Calculated properties

[DFT-HSE06] α-Al₂O₃ (space group R3̄c, no. 167), (Zn_Al + V_Al) complex, charge -1, spin 3/2, about C1 symmetry, nucleus: O with 4 Al at 1.86 to 2.07 Å, 4.86 Å from the atom with the most spin (remark: the ground state is unsure): integrated p spin density inside the atomic PAW sphere = 0.124 electrons
[rev-vdW-DF2 on r2SCAN+rVV10 geometries] amorphous SiBCN with 8 at.% H (Si₂₈B₂₄N₅₄C₈H₁₀ model), reaction Si-N + CH3OH → Si-OCH3 + H-N of one molecule with one Si-N bond, bond selected as typical, Si–N distance 1.79 Å, first shell of 4 N for the attacked Si and 3 Si for the leaving N, Si–N–Si angles involving the bond 114°, 132° (remark: not checked against measurements; the glass is a bond-switching model; this glass's gap and easiest reactions may be those of defects): energy of the molecular precursor state relative to the gas-phase molecule plus the empty glass = -0.64 eV
[PBEsol ΔSCF on r2SCAN geometries] bixbyite Y₂O₃, (Zr_Y + V_Y) complex, charge -2, on the Y site with 6 O at 2.28 Å and the Y site with 6 O at 2.25 to 2.33 Å, atom: Zr with 6 O at 1.99 to 2.29 Å, part of the defect (remark: such values missed their lab check, which had only other elements): Zr 3d XPS chemical shift vs. Zr on the Y site (q = +1) = -1.04 eV
[r2SCAN+rVV10//rev-vdW-DF2] SiCl₂* dissociation to SiCl* and Cl* on the Co/Si-terminated CoSi(100) surface at a preadsorbed O coverage of 10.2 nm⁻², slab cell with a surface area of 1.17 nm² (remark: the same calculation in rev-vdW-DF2 missed its lab check on clean surfaces' barriers; the surface itself rearranges; the energy of spin polarization is rev-vdW-DF2's; the layer rearranges into a lower form than its reference; the saddle has no imaginary mode on a rigid slab; counts from the reactant's rearranged layer; may include a further rebuilding of the surface; the slab's lower magnetic state isn't used): Ea from the adsorbed reactant = 0.01 eV
[RPBE] single aluminum adatom on a bare RuO₂(110) surface (remark: the same calculation in r2SCAN+rVV10 missed its lab check on barriers; the slab's magnetism may be an artefact): surface migration energy by the hopping mechanism, easiest direction = 0.479 eV, ΔE_hop, second easiest direction = 1.523 eV
[rev-vdW-DF2] pristine GaN(101̄0), ordered monolayer of the carboxylic acid C12H24O2 (R-COOH → RCOO* + H*, R = undecyl, H* on a surface anion), packing density 3.04 molecules/nm², 1 per supercell: gauche defect count of the molecular tails = 0 per cell, average number of bonds formed with the substrate = 2 per molecule, mean bond length between adsorbate O and surface Ga = 2.00 Å
[DFT-r2SCAN] amorphous indium zinc oxide with an atomic In:Zn ratio of 1:2, O atom (bonded to 3 Zn; 2.51 Å from the defect) at an O vacancy (charge +2; the missing O was bonded to 3 Zn; nearest metals Zn at 2.1 Å, Zn at 2.2 Å, Zn at 2.8 Å, Zn at 2.8 Å and Zn at 3.2 Å) (remark: not checked against measurements; a learned potential made the glass; without the cell's charged background, about 0.2 eV higher per unit of positive charge; with the core hole its sign may differ): initial-state O 1s core-level shift (CLS) from the mean O binding energy in the defect-free film = -0.04 eV, initial-state O 1s core-level binding energy shift relative to the same atom in the defect-free structure = 0.35 eV
[rev-vdW-DF2] adlayer of TiCp on Si/Ti-terminated Ti5Si3(0001), slab cell with a surface area of 1.44 nm² (remark: not checked against measurements; at best metastable in rev-vdW-DF2): mean reaction energy per adsorbate for forming the adlayer from Ti(s), CH₄(g) and H₂(g), at 4.9 nm⁻² = 4.26 eV
[r2SCAN+rVV10] AbA CaC AbA BcB CaC AbA-stacked 6-layer WS₂, stacking listed bottom to top, anions in uppercase (remark: not checked against measurements): V_5 − V_4 (mean electrostatic potential at each layer's atoms, layers numbered from the bottom) = -55.4 mV, interlayer charge transfer (electrons moving from layer 4 up to layer 5) = 1.69 ×10¹² cm⁻², V_6 − V_5 (mean electrostatic potential at each layer's atoms, layers numbered from the bottom) = -60.4 mV, interlayer charge transfer (electrons moving from layer 5 up to layer 6) = 1.70 ×10¹² cm⁻²
[DFT-HSE06] rock-salt PbSe (space group Fm3̄m, no. 225), point defect Ba_Pb, Δμi = 0 for all elements, relative to the elemental phases (remark: not checked against measurements): defect formation enthalpy with the Fermi energy at midgap = -3.15 eV, favored charge state for the Fermi level at the gap center = 0.00 e, defect formation energy ΔHD,q (q = 0, EF = EV) = -3.15 eV
[DFT-HSE06] ordered GeSe₀.₂₅S₀.₇₅ (space group P1̄, no. 2), point defect O_Se, chemically ordered alloy: O–Ge nearest-neighbour bond length for charge 0 = 1.98 Å, magnitude of the O displacement from its lattice site for defect charge 0 = 0.62 Å
[r2SCAN on HSE06 geometries] C (space group Fd-3m), Mg on C's site next to a vacancy of C, charge -2, spin 1, about D3d symmetry, nucleus: C with 4 C at 1.53 to 1.55 Å, 2.43 Å from the atom with the most spin, mean of 6 alike: Voronoi atomic spin population ρ = 0.016 electrons
[harmonic transition-state theory on r2SCAN+rVV10//rev-vdW-DF2] reaction Mo(CH2CHCH2)Cp(CO)2* → MoCp(CO)2* + CH2CHCH2* on Mo(321) (remark: the same calculation in rev-vdW-DF2 missed its lab check on barriers; DFT didn't follow the whole path): log10 of the backward rate constant in site⁻¹ s⁻¹ at 300 °C and unit coverages = -3.4
[PBEsol ΔSCF on r2SCAN+rVV10 geometries] clean Ge(100)-p(2×2) with buckled dimers, C atom (bonded to 3 H and Al; one of 2 alike) of intact adsorbed AlMe3, adsorbate coverage of 0.78 per nm² (remark: its lab check passed, but had no case like this; at best metastable, as a reacted form is lower): C 1s binding energy (referenced to the vacuum level of the adsorbate-free surface, calibrated to one measured line) = 288.29 eV
[rev-vdW-DF2] clean β-Ga₂O₃ (010) surface, ordered monolayer of the phosphonic acid C12H27O3P (R-PO(OH)2 → RPO3H* + H*, R = dodecyl, H* on a surface anion), packing density 4.37 molecules/nm², 3 per supercell (remark: this kind of calculation missed its lab check; such changes were mostly too negative; protons moved, so the layer isn't quite the equation's product): work function change upon coating (vacuum level shift, no band bending) = -0.93 eV
[DFT-r2SCAN] amorphous In-Ga-Zn-O (In:Ga:Zn = 1:3:6), Zn atom (bonded to 4 O; 2.60 Å from the defect) at an O vacancy holding one H (charge -1; as H on metal; the missing O was bonded to 1 In, 1 Ga and 2 Zn; nearest metals Zn at 1.6 Å, Zn at 1.8 Å, Ga at 2.2 Å, In at 2.3 Å and Zn at 2.6 Å) (remark: such values missed their lab check; a learned potential made the glass; it may ionize in a larger cell; metals trap two of the electrons, and in HSE06 such forms are almost never as stable as charge +1): C_Q(⁶⁷Zn) = 18.2 MHz, EFG asymmetry parameter η = 0.57
[DFT-HSE06] zinc-blende GaAs (space group F-43m), interstitial W, charge +1, spin 1/2, about C3v symmetry, nucleus: Ga with 4 As at 2.44 to 2.46 Å, 4.73 Å from the atom with the most spin, mean of 3 alike: Voronoi atomic spin population ρ = 0.004 electrons, s-orbital spin population in the atom's PAW sphere = 0.001 electrons, integrated p spin density inside the atomic PAW sphere = 0.003 electrons
[r2SCAN ΔSCF on r2SCAN+rVV10 geometries] dried a-SiO₂ slab with a free OH coverage of 1.4 nm⁻² and strained Si exposed at the surface, N atom (bonded to 2 C and Zr) of intact adsorbed ZrCp(NMe2)3, adsorbate coverage of 0.69 per nm² (remark: its lab check passed, but had no case like this; one small patch, and a learned potential made the glass; the surface is metastable, as it has a lower form; partly dissociated, with a bond stretched by over 18%; at best metastable, as a reacted form is lower): N 1s binding energy (referenced to the vacuum level of the adsorbate-free surface, calibrated to one measured line) = 404.45 eV
[ωB97M-V//ωB97X-D3(BJ)] gaseous Ti(CH2Ph)Cl3, name: (benzyl)trichlorotitanium (remark: not checked against measurements): vertical ionisation energy (VIE) = 8.57 eV, ionization energy (adiabatic) = 8.20 eV, EA (vertical) = 2.06 eV, electron affinity (adiabatic) = 2.60 eV, VDE of the anion = 2.96 eV
[DFT-HSE06] wurtzite AlN (space group P63mc), B on Al's site next to Ca on Al's site, charge 0, spin 1/2, about Cs symmetry, nucleus: Al with 4 N at 1.87 to 1.92 Å, 1.92 Å from the atom with the most spin: ²⁷Al CQ = 5.26 MHz, EFG asymmetry parameter η = 0.08, Voronoi atomic spin population ρ = 0.002 electrons, s-orbital spin population in the atom's PAW sphere = -0.003 electrons, integrated p spin density inside the atomic PAW sphere = -0.005 electrons, integrated d spin density inside the atomic PAW sphere = 0.004 electrons
[HSE06 on r2SCAN geometries] amorphous In-Zn oxide (In:Zn = 1:5), Zn atom (bonded to 4 O; 3.56 Å from the defect) at an O vacancy holding one H (charge +1; as H on metal; the missing O was bonded to 2 In and 2 Zn; nearest metals Zn at 1.9 Å, In at 2.2 Å, In at 2.4 Å, Zn at 2.7 Å and Zn at 3.6 Å) (remark: such values missed their lab check; a learned potential made the glass): C_Q(⁶⁷Zn) = 13.8 MHz
[r2SCAN with semicore states] amorphous InGaZnO4 (cooled at 3 K/ps), Zn atom (bonded to 4 O at 1.87 to 2.06 Å), defect-free, quenched sample 6 (remark: such values missed their lab check; a learned potential made the glass): C_Q(⁶⁷Zn) = 21.5 MHz
[r2SCAN+rVV10] Si(100)-(2×1), with one H on each dimer atom, etch step (*Si)2(*SiH)SiH + HCl(g) → (*Si)(*SiH)SiHCl + *SiH (HCl breaking the Si-Si back bond; doped with P; P in place of a subsurface Si, two bonds from the site), 1.18 nm² cell (remark: this method missed its lab check on barriers; a state is metallic, and so sensitive to the k-mesh; for very heavy doping, and the dopant's effect is uncertain by about 0.1 eV; other bonds change too): intrinsic activation barrier (referenced to the adsorbed reactants) = 1.34 eV, transition state energy ETS referenced to the free reactants = 1.14 eV, reverse energy barrier ΔE‡ relative to an intermediate = 0.94 eV, overall energy barrier (largest rise from any state to a later one) = 1.34 eV
[BEEF-vdW on rescaled rev-vdW-DF2 geometries] Ir in place of one N atom 2.1 Å below the TiN(100) surface, Ir relaxes off the site (remark: the same calculation in rev-vdW-DF2 missed its lab check on pure metals): E_f(Ir_N) with μ_Ir from bulk Ir and μ_N = E(NH₃, g) − 3/2 E(H₂) = 6.13 eV, E_segr from a like site at 4.3 Å depth to this site (negative if exothermic) = -0.62 eV
[PBEsol on HSE06 geometries] monoclinic ZrO2 (space group P21/c), Nb on Zr's site next to Si on Zr's site, charge 0, spin 1/2, about C1 symmetry, nucleus: O with 3 Zr at 2.13 to 2.21 Å and 1 Nb at 2.24 Å, 2.24 Å from the atom with the most spin: ¹⁷O hyperfine coupling (Axx + Ayy + Azz)/3 = 2.62 MHz, anisotropic part b of the ¹⁷O hyperfine interaction (A∥ = a_iso + 2b) = -1.98 MHz, oxygen-17 quadrupole coupling constant (QCC) = -1.41 MHz, Voronoi atomic spin population ρ = 0.030 electrons
[DFT-HSE06] a regular Si-Si bond near the interface of SiO2 on Si0.75Ge0.25(001) strained to Si, 1.5 Å into the Si0.75Ge0.25 from interface 1, at a site bonded to 1 O + 3 Si, Fermi level at the VBM of Si0.75Ge0.25 (remark: one site in one model; not checked against measurements): formation energy from the neutral site as built, charge +2 = 1.68 eV, formation energy from the neutral site as built, charge 0 = 0.00 eV
[DFT-r2SCAN] amorphous Ga-Zn oxide (Ga:Zn = 5:1), O atom (bonded to 2 Ga and 1 Zn; 2.61 Å from the defect) at interstitial H (charge -1; as H on metal; nearest metals Ga at 1.5 Å, Ga at 2.4 Å, Ga at 2.6 Å, Ga at 3.0 Å and Ga at 3.1 Å) (remark: not checked against measurements; a learned potential made the glass; usually not the lowest form at this charge; without the cell's charged background, about 0.2 eV higher per unit of positive charge; with the core hole its sign may differ): initial-state O 1s core-level shift (CLS) from the mean O binding energy in the defect-free film = -0.54 eV, initial-state O 1s core-level binding energy shift relative to the same atom in the defect-free structure = -0.29 eV
[BEEF-vdW on rescaled rev-vdW-DF2 geometries] inward diffusion of F at the Ni/Si-terminated NiSi(010) surface, axes b < a < c, the most weakly bound atom of an adsorbed layer of 5.2 F atoms/nm² (3 per cell), with the others left on the surface, from its most stable site up to 2.15 Å deep to that 2.15 to 4.3 Å deep (remark: not checked against measurements; a host atom moved far off its site; metastable, as a structure with a displaced host atom lies lower; a whole plane shifted sideways, so it may depend on the slab's size): overall barrier height excluding zero-point energy = 1.27 eV
[DFT-HSE06] 4H-SiC, (Cl_C + Ga_Si) complex, ground-state structure at each charge state q (remark: not checked against measurements): E_f(strained) − E_f(unstrained) for q = +2 at EF = E_VBM, hydrostatic ΔV/V0 = -1.5% = 295 meV, E_f(strained) − E_f(unstrained) for q = +2 at EF = E_VBM, hydrostatic ΔV/V0 = +1.5% = -291 meV, change in defect formation energy at -2% biaxial strain in the (001) plane for charge state +2, with the Fermi level at the VBM = 874 meV, change in defect formation energy at +2% biaxial strain in the (001) plane for charge state +2, with the Fermi level at the VBM = -524 meV, change in defect formation energy at -1% strain under uniaxial stress along [100] for charge state +2, most favorable orientation, Fermi level at the VBM = 264 meV, change in defect formation energy at +1% strain under uniaxial stress along [100] for charge state +2, most favorable orientation, Fermi level at the VBM = -90 meV
[r2SCAN+rVV10] clean (110) surface of GaAs strained in-plane by +3.0%, neutral Si atom on Ga's site, in-plane supercell area 1.44 nm²: Si Bader charge, top atomic layer = 0.73 e, Bader charge of Si in the second atomic layer = 1.04 e, q_Bader(Si), fourth atomic layer = 1.03 e, QTAIM charge of the Si atom in the sixth atomic layer = 0.85 e
[G0W0@ωB97X-D3(BJ)//ωB97X-D3(BJ)] gaseous CrO2, name: chromium dioxide (remark: not checked against measurements): ionisation energy of occupied level 7, counted from the highest, degenerate levels grouped = 13.3 eV, ionisation energy of occupied level 8, counted from the highest, degenerate levels grouped = 13.6 eV, ionisation energy of occupied level 9, counted from the highest, degenerate levels grouped = 13.7 eV, ionisation energy of occupied level 10, counted from the highest, degenerate levels grouped = 14.0 eV, ionisation energy of occupied level 11, counted from the highest, degenerate levels grouped = 27.4 eV, ionisation energy of occupied level 12, counted from the highest, degenerate levels grouped = 28.4 eV
[LC-ωPBE-D3(BJ)/SMD//B3LYP-D4] the aqueous cleavage of the Ge-Si bond of Ge(SiH3)(OH)F-SiH3 (a cluster model of SiGe) by OH⁻, 3 further explicit waters, etchant at 1 mol/L, associative path (remark: this method missed its lab check; ωB97M-V's barriers for Ge and SiGe are far above those from measured etch rates): free energy of activation ΔG_act (25 °C, max. rise from reactants or any prior minimum) = 96.5 kJ/mol, per-bond log10 TST rate (rate in s⁻¹) for 1 M etchant at T = 25 °C = -4.1